DFT results

RbTl2PuF6 (P21/c) by r2SCAN → site-resolved magnetic moment (Pu) 4.37 μB
K4CoMo4O15 (P-1) by r²SCAN+U → bandgap pressure coefficient αP -39.5 meV/GPa, computed change in band gap per unit volumetric strain 1.61 eV, computed rate of change of the minimum vertical gap with the natural logarithm of volume 1.57 eV, volume scaling exponent of the magnetic moment 0.00, bulk modulus 40.7 GPa